Computed values

rev-vdW-DF2 gives SiHBr adsorbed on Mo(321) (remark: some starts fell apart, so it may be short-lived) a nearest-neighbour Si_ads–Mo_surf distance of 2.43 Å, a nearest-neighbour H_ads–Mo_surf distance of 1.94 Å, a nearest-neighbour Br_ads–Mo_surf distance of 2.78 Å, a Si–H bond distance in the adsorbate of 1.66 Å and a Si–Br bond distance in the adsorbate of 2.44 Å.
r²SCAN+rVV10 predicts that the etch step (*Si)2(*SiF)Si• + HCl(g) → (*Si)2(*SiF)SiCl + H(g) (the dangling bond taking Cl from HCl) on F-Si(100) surface (2×1, 1 F on each dimer atom) (A_cell = 1.18 nm²) (remark: its k-points omit Γ, so the gap may be too wide) has a calculated initial thin-slab band gap including surface states of 1.09 eV, a calculated E_gap (thin slab, incl. surface states, TS) of 1.28 eV and a calculated post-step slab gap (thin slab, incl. surface states, free of gaseous products) of 1.44 eV.
r²SCAN+rVV10 predicts that the reaction NH2* + BuPO3H2 → O2P(OH)Bu* + NH3 (BuPO3H2 = butylphosphonic acid) on AlN(0001) with every outermost Al atom capped, 75% by NH2 and 25% by NH3 (in-plane cell area 1.00 nm²) (remark: not checked against measurements; the polar slab has an unscreened field) has a reaction energy from the separated reactants to the separated products of -1.16 eV.
transition-state theory on optB88-vdW//r²SCAN+rVV10 gives (cyclopentadienyl)tris(dimethylamido)hafnium adsorbed on a full inhibitor layer of 1,3-dimethylimidazol-2-ylidene (bound by IMe → C5H7N2* + ½ H2; 3.8 per nm²), less one molecule per cell, on clean (0001) facet of Ru (in-plane cell area 1.57 nm²) (remark: not checked against measurements; with estimated vibrations) a molecular desorption activation energy from the local Arrhenius slope at 250 °C of 1.19 eV, a log10 of the molecular desorption rate constant in s⁻¹ at 150 °C of 4.9, a log10 of the molecular desorption rate constant in s⁻¹ at 250 °C of 7.6 and a log10 of the molecular desorption rate constant in s⁻¹ at 350 °C of 9.4.